HSE06 gives ScPt2Si2 (No. 139) (using the ScNi2Si2 cell parameters) (remark: without LO-TO splitting) an ω_max(Γ) of 756 cm⁻¹.

PBEsol predicts that Li2AcInSe3S (Cm) (remark: without LO-TO splitting) has an ω_max(Γ) of 366 cm⁻¹.

PBEsol gives Y2Fe2Ga (No. 71) (remark: without LO-TO splitting) an ω_max(Γ) of 224 cm⁻¹.

r2SCAN gives KAg2SbSe4 (No. 121) ((100) biaxial strain, ε = +1%) (remark: without LO-TO splitting) an ω_max(Γ) of 248 cm⁻¹.

PBEsol predicts that In4AlP4Sb (No. 44) (+1.5% axial strain along [010] at fixed cross-section) (remark: without LO-TO splitting) has an ω_max(Γ) of 378 cm⁻¹.

SevenNet-l3i5 (machine-learned potential) predicts that InFeVBr6 (No. 149) (remark: not the ground state; without LO-TO splitting) has an ω_max(Γ) of 225 cm⁻¹.

r2SCAN predicts that Cs2SeF4Cl2 (No. 87) (remark: without LO-TO splitting) has an ω_max(Γ) of 493 cm⁻¹.

PBEsol predicts that CaWS4 (I41/a) (remark: without LO-TO splitting) has an ω_max(Γ) of 469 cm⁻¹.

PET-MAD-S 1.6 (machine-learned potential) predicts that Au4SnSiBi4 (No. 6) (+1.5% biaxial strain parallel to (001), zero out-of-plane strain) (remark: without LO-TO splitting) has an ω_max(Γ) of 316 cm⁻¹.

PBEsol gives TiNbSi4C6 (Pmm2) (remark: without LO-TO splitting) an ω_max(Γ) of 850 cm⁻¹.

PBEsol predicts that Sr2Rh3Zn (No. 166) (remark: without LO-TO splitting) has an ω_max(Γ) of 220 cm⁻¹.

HSE06 gives MgLaNi2Bi2 (No. 164) (remark: without LO-TO splitting) an ω_max(Γ) of 230 cm⁻¹.

r2SCAN+rVV10 predicts that GeAs2Te4 (No. 166) (remark: without LO-TO splitting) has an ω_max(Γ) of 201 cm⁻¹.

rVV10 gives Sc3BiSe4Te2 (No. 8) (remark: without LO-TO splitting) an ω_max(Γ) of 256 cm⁻¹.

r2SCAN predicts that Ga3SnCN3 (No. 6) (remark: without LO-TO splitting) has an ω_max(Γ) of 745 cm⁻¹.

HSE06 predicts that Ti4Zn3Hg (No. 139) (remark: without LO-TO splitting) has an ω_max(Γ) of 264 cm⁻¹.